Simulation summary

Compound  Space group  System  Theory  Remark  Cell spin magnetic moment [μB]
hexagonal GaSe  #187  gold substituting for selenium (Au(Se)) (site 2 of 2), 1 in every 16 substituted  TASK  doubtful  1